Computed values

With HSE06 ΔSCF on r²SCAN+rVV10 geometries, we obtain for a C atom (bonded to 3 H and N; C-N 1.46 Å) of intact adsorbed ZrCp(NMe2)3 on a-InGaZnO₄ (6.9 OH/nm²) (adsorption density 0.86 nm⁻²) (remark: not checked against measurements; one small patch, and a learned potential made the glass; the surface is metastable, as it has a lower form; at best metastable, as a reacted form is lower) a ΔEB(C 1s) vs. gas-phase CpZr[N(CH3)2]3 (C bonded to 3 H and N) of -1.19 eV. Calculations on the aqueous cleavage of the Si-O bond of Si(OH)2F-OSi(OH)3 (a cluster model of SiO2) by H3PO4 (3 further explicit waters, etchant at 1 mol/L, associative path) with r²SCAN-D4/SMD//B3LYP-D4 (remark: this method missed its lab check) yield a Gibbs free energy of the reactant complex relative to the separated reactants at 25 °C of -7.7 kJ mol⁻¹ and a ΔG(INT1, adduct) at 25 °C relative to separated reactants of 10.5 kJ mol⁻¹. With r²SCAN, we obtain for interstitial Ni at the threading edge (a-type) dislocation in hexagonal gallium(III) nitride (GaN) (space group P6₃mc, no. 186) (Burgers vector 1/3⟨11-20⟩, line along [0001], glide plane (1-100), core structure: 8 ring, one defect per 10.4 Å of line) (remark: not checked against measurements; an electronic state is unsure) a Fermi level above the bulk VBM at which the defect at the core changes between charge states +1 and 0 of 1.20 eV, a Fermi level above the bulk VBM at which the defect at the core changes between charge states 0 and -1 of 1.79 eV, a charge transition level ε(+2/+1) in the bulk, relative to the VBM of 0.76 eV and a charge transition level ε(+1/0) in the bulk, relative to the VBM of 1.49 eV. Calculations on (Sr, Hf) co-doped layered hexagonal GaN with 12.5% Sr and 12.5% Hf on the cation sites, layers held flat (no applied stress, one SQS realization with cell contents Ga₃₆Sr₆Hf₆N₄₈) with HSE06 on r²SCAN+rVV10 geometries (remark: this method missed its lab check) yield a computed bandgap energy (counting any defect levels) of 2.0 eV. Calculations on the transition state of the gas-phase protolysis SiHCl(NH2)2 + NH3 → SiH(NH2)3 + HCl (singlet path, step 1 of 2) with ωB97X-D3(BJ) yield a modulus of the imaginary frequency ω‡ of 102 cm-1 and a sum of Hirshfeld charges on the atoms of the first reactant of -0.33 e. Calculations on an In atom (bonded to 6 O and 1 H; to 6 O without the defect; 1.91 Å from the defect) at interstitial H (charge -1; as H on metal; nearest metals Zn at 1.6 Å, In at 1.9 Å, Zn at 2.1 Å, Zn at 2.6 Å and Zn at 3.2 Å) in amorphous In-Zn oxide (In:Zn = 1:2) with r²SCAN (remark: such values missed their lab check, which had only other elements; a learned potential made the glass; usually not the lowest form at this charge) yield a C_Q(¹¹⁵In) of -171 MHz and an asymmetry parameter of the nuclear quadrupole interaction of 0.69. Calculations on an O atom (bonded to Ru, and to Si of the surface; one of 4 alike) of intact adsorbed RuO4 on CoSi₂(111) without adsorbates, its outer trilayer consisting of one Co plane between two Si planes (adsorption density 0.91 nm⁻²) with r²SCAN on r²SCAN+rVV10 geometries (remark: partly dissociated, with a bond stretched by over 18%; may be in another magnetic state; at best metastable, as a reacted form is lower; a bond of the surface opens) yield an initial-state Bader charge of O (no core hole) of -1.26 e, a q_Bader(O) with the core hole (hole charge included) of -0.83 e, a screening electrons gained by the adsorbate with the core hole (Bader count, which overstates charge transfer) of 0.67 and a range (max − min) of O 1s shifts over like atoms in the initial-state approximation of 0.12 eV. With r²SCAN on HSE06 geometries, we obtain for Cl on the O site paired with Zr on the Al site (ClO–ZrAl) in corundum (aluminum oxide) (charge 0, spin 1, about C1 symmetry, nucleus: Al with 6 O at 1.82 to 2.00 Å, 3.72 Å from the atom with the most spin) (remark: the ground state is unsure) a quadrupole coupling constant CQ(²⁷Al) of -3.77 MHz and a spin-up minus spin-down electron count in the atom's Voronoi cell of 0.004 electrons.